According to r²SCAN+rVV10 with HSE06 band edges, a F<sub>O</sub> center in C<sub>9</sub>H<sub>7</sub>NO<sub>4</sub>Zn (C2/c, No. 15) (8f site at (0.06, 0.1, 0.57), in equilibrium with the host's decomposition products) has a formation energy with Fermi level at valence band top (charge +1) of -0.69 eV, a formation energy with Fermi level at valence band top (charge 0) of 2.34 eV, a formation energy with Fermi level at valence band top (charge -1) of 6.75 eV and a formation energy with Fermi level at valence band top (charge -2) of 12.29 eV.

At the r²SCAN+U level, the Ba8 O22 V7(20-1) surface (C2/m, No. 12) (terminated by 2 O (out of BaO<sub>2</sub>), with BaO, VO, Ba (out of BaO<sub>2</sub>) and O beneath, from the bulk band edges) shows an electron affinity of 2.8 eV.

According to DFT-r2SCAN, the B16 Ir19 Mg10(110) surface (I-43m, No. 217) (Mg<sub>4</sub>Ir<sub>3</sub>B<sub>4</sub>-terminated, with 2 Ir beneath) has a work function of 4.1 eV.

According to DFT-r2SCAN, a random solid solution of Sc<sub>x</sub>Mn<sub>1−x</sub>B<sub>2</sub> (x = 0.75) (P6/mmm, No. 191) has a mixing energy of 20.4 meV/atom, an interaction parameter of 0.327 eV per shared site, a density of 3.99 g/cm³ and a volume above Vegard's law of 1.0 %.